First-principles data

[HSE06 hybrid DFT] orthorhombic perovskite CrO3Sc: calculated minimum direct band gap = 4.35 eV